Simulation summary

BiSn3Rh4 (Pm) was studied in r2SCAN meta-GGA, where its reflectance at 450 nm equals 46 %, its reflectance at 550 nm equals 52 %, its reflectance at 633 nm equals 56 % and its reflectance at 650 nm equals 57 %.

Ti6FeAs2 (P-62m) was studied in r2SCAN meta-GGA, where its formation energy per atom equals -0.65 eV/atom.

Within r²SCAN+rVV10, PuAg2BaCl8 (P-1) is found to have a calculated smallest direct gap of 0.31 eV and a calculated energy gap including spin-orbit interaction of 0.44 eV.

NaCsS (P4/nmm) was studied in r²SCAN+rVV10, where its Cs-site V_zz equals 0.93 ×10²¹ V/m², its quadrupole asymmetry parameter for cesium equals 0.00, its absolute value of the nuclear quadrupole coupling constant of cesium equals 0.077 MHz, its maximum cesium nuclear quadrupole resonance (NQR) frequency equals 0.016 MHz, its Na-site V_zz equals 0.46 ×10²¹ V/m² and its quadrupole asymmetry parameter for sodium equals 0.00.